DFT results

formula & space group & system & functional & vacuum work function [eV] \\
\hline
LaPd5Si2(100) surface & No. 71 & LaPd5Si2 termination above LaPd5Si2 & DFT-r2SCAN & 4.2 \\
Ba3Au4Ga4(114) surface & No. 71 & Au termination above Au and BaGa & DFT-r2SCAN & 2.9 \\
BaMnSb2 & I4/mmm & (001) surface, ending in 2 Sb over Ba & r2SCAN+rVV10 & 5.3 \\
Ni8GeSi7 & P-1 & (001) surface, ending in Ni4GeSi3 over Ni4Si4 & DFT-r2SCAN & 4.8 \\
MgHfRhIr(110) surface & No. 216 & MgHfRhIr termination above MgHfRhIr & DFT-r2SCAN & 4.3 \\
TmNi2Al3(10-10) surface & No. 191 & 2 Al termination above Ni & DFT-r2SCAN & 4.6 \\
IrSb & P63/mmc & (0001) surface, ending in Sb over Ir & DFT-r2SCAN & 4.8 \\
SmZnTl(11-21) surface & No. 194 & Sm termination above ZnTl & DFT-r2SCAN & 3.6 \\
NiRhP(111) surface & No. 129 & P termination above Rh & DFT-r2SCAN & 5.0 \\
LaAlGe(112) surface & No. 109 & Al termination above La & DFT-r2SCAN & 3.8 \\
NbFeAs(101) surface & No. 62 & NbAs termination above Nb & DFT-r2SCAN & 4.1 \\
Ba2Pd4AgSb3(100) surface & No. 115 & BaPd2Sb2 termination above BaPd2AgSb & DFT-r2SCAN & 3.9 \\
Ba4Au3Si20(100) surface & No. 223 & 2 Si termination above BaAu and 4 Si & DFT-r2SCAN & 3.8 \\
Mg5Rh(20-1) surface & No. 12 & half a plane of Mg termination above Mg and Mg & DFT-r2SCAN & 3.4 \\
L12 YPd3(110) surface & - & 2 Pd termination above YPd & DFT-r2SCAN & 4.4 \\
Hf4NbC5(0001) surface & No. 166 & half a plane of Nb termination above C & DFT-r2SCAN & 3.0 \\